diamond (carbon), point defect Sb$_{C}$, charge +1, no free-carrier scattering, 1e20 defects/cm³ by HSE06 (partly with r2SCAN force constants) + T-matrix and Boltzmann transport (remark: the same calculation in r2SCAN missed its lab check on dopants that give free carriers; from a small supercell, whose images affect the defect strongly) -> lattice thermal conductivity at 200 K 681 W/(m K), lattice thermal conductivity at 400 K 476 W/(m K), lattice thermal conductivity at 600 K 437 W/(m K)
beta-silicon nitride (space group P6$_3$/m), point defect H$_{i}$, charge +1, no free-carrier scattering, 1e20 defects/cm³, averaged over directions by PBEsol (partly with r2SCAN force constants) + T-matrix and Boltzmann transport (remark: the same calculation in r2SCAN missed its lab check on dopants that give free carriers; the defect's scattering is probably a little low; this method makes the pure crystal's conductivity far too high) -> lattice thermal conductivity at 200 K 237 W/(m K), lattice thermal conductivity at 400 K 98.1 W/(m K), lattice thermal conductivity at 600 K 60.9 W/(m K)
zinc blende Ge$_{0.5}$Si$_{0.5}$, point defect Be$_{Si}$, ordered model, charge -2, no free-carrier scattering, 1e20 defects/cm³ by PBEsol (partly with r2SCAN force constants) + T-matrix and Boltzmann transport (remark: the same calculation in r2SCAN missed its lab check on dopants that give free carriers; the change in the bonds probably reaches beyond the atoms calculated; the real, disordered material conducts heat much less well) -> lattice thermal conductivity at 200 K 122 W/(m K), lattice thermal conductivity at 400 K 63.2 W/(m K), lattice thermal conductivity at 600 K 42.0 W/(m K)
4H-silicon carbide, point defect Fe$_{i}$, 4H polytype, charge +2, no free-carrier scattering, 1e20 defects/cm³, averaged over directions by HSE06 (partly with r2SCAN force constants) + T-matrix and Boltzmann transport (remark: the same calculation in r2SCAN missed its lab check on dopants that give free carriers; the defect's scattering is probably a little low) -> lattice thermal conductivity at 200 K 390 W/(m K), lattice thermal conductivity at 400 K 170 W/(m K), lattice thermal conductivity at 600 K 114 W/(m K)
cubic boron arsenide, point defect S$_{As}$, charge +1, no free-carrier scattering, 1e20 defects/cm³ by HSE06 (partly with r2SCAN force constants) + T-matrix and Boltzmann transport (remark: the same calculation in r2SCAN missed its lab check on dopants that give free carriers) -> lattice thermal conductivity at 200 K 367 W/(m K), lattice thermal conductivity at 400 K 223 W/(m K), lattice thermal conductivity at 600 K 172 W/(m K)
wurtzite AlN (space group P63mc), Sn on Al's site, charge -1, no free-carrier scattering, 1e20 defects/cm³, averaged over directions by HSE06 (partly with r2SCAN force constants) + T-matrix and Boltzmann transport (remark: the same calculation in r2SCAN missed its lab check on dopants that give free carriers; the defect's scattering is probably a little low) -> lattice thermal conductivity at 200 K 119 W/(m K), lattice thermal conductivity at 400 K 80.7 W/(m K), lattice thermal conductivity at 600 K 62.1 W/(m K)
diamond-cubic Ge (space group Fd-3m), Te on Ge's site, charge +2, no free-carrier scattering, 1e20 defects/cm³ by HSE06 (partly with r2SCAN force constants) + T-matrix and Boltzmann transport (remark: the same calculation in r2SCAN missed its lab check on dopants that give free carriers; from a small supercell, whose images affect the defect strongly) -> lattice thermal conductivity at 200 K 69.6 W/(m K), lattice thermal conductivity at 400 K 37.0 W/(m K), lattice thermal conductivity at 600 K 25.3 W/(m K)
zincite (zinc oxide), point defect Ge$_{Zn}$, charge +2, no free-carrier scattering, 1e20 defects/cm³, averaged over directions by PBEsol (partly with r2SCAN force constants) + T-matrix and Boltzmann transport (remark: the same calculation in r2SCAN missed its lab check on dopants that give free carriers; the defect's scattering is probably a little low) -> lattice thermal conductivity at 200 K 57.1 W/(m K), lattice thermal conductivity at 400 K 26.7 W/(m K), lattice thermal conductivity at 600 K 16.7 W/(m K)
alpha-alumina, point defect Pt$_{Al}$, charge +1, no free-carrier scattering, 1e20 defects/cm³, averaged over directions by HSE06 (partly with r2SCAN force constants) + T-matrix and Boltzmann transport (remark: the same calculation in r2SCAN missed its lab check on dopants that give free carriers; the defect's scattering is probably a little low) -> lattice thermal conductivity at 200 K 37.1 W/(m K), lattice thermal conductivity at 400 K 19.0 W/(m K), lattice thermal conductivity at 600 K 13.4 W/(m K)
diamond cubic silicon, point defect Cu$_{Si}$, charge -1, no free-carrier scattering, 1e20 defects/cm³ by HSE06 (partly with r2SCAN force constants) + T-matrix and Boltzmann transport (remark: the same calculation in r2SCAN missed its lab check on dopants that give free carriers; rough, as its electronic state depends on the k-points; the force constants are rough) -> lattice thermal conductivity at 200 K 70.0 W/(m K), lattice thermal conductivity at 400 K 43.9 W/(m K), lattice thermal conductivity at 600 K 33.1 W/(m K)
boron nitride (BN) (space group F-43m), point defect Co$_{B}$, charge -1, 3 unpaired electrons, no free-carrier scattering, 1e20 defects/cm³ by HSE06 (partly with r2SCAN force constants) + T-matrix and Boltzmann transport (remark: the same calculation in r2SCAN missed its lab check on dopants that give free carriers; the defect's scattering is probably a little low; leaves out scattering by the defect's spin or reorientation) -> lattice thermal conductivity at 200 K 581 W/(m K), lattice thermal conductivity at 400 K 323 W/(m K), lattice thermal conductivity at 600 K 274 W/(m K)
monoclinic HfO2 (space group P21/c), vacancy on O's site, fourfold O site, charge +2, no free-carrier scattering, 1e20 defects/cm³, averaged over directions by HSE06 (partly with r2SCAN force constants) + T-matrix and Boltzmann transport (remark: the same calculation in r2SCAN missed its lab check on dopants that give free carriers; the defect's scattering is probably a little low; the host's anharmonic force constants fit less well than usual; a lower structure may have been missed; this charge state may not be the stable one) -> lattice thermal conductivity at 200 K 14.5 W/(m K), lattice thermal conductivity at 400 K 7.88 W/(m K), lattice thermal conductivity at 600 K 5.62 W/(m K)